Calculations on Ba2SrHfTi2O9 in Cmmm, no. 65 with vdW-DF yield a mean electron mass of 0.76 electron masses.
Calculations on Mo3RuPd2Si3 in P3m1, no. 156 with WC yield a computed band gap of 0.00 eV.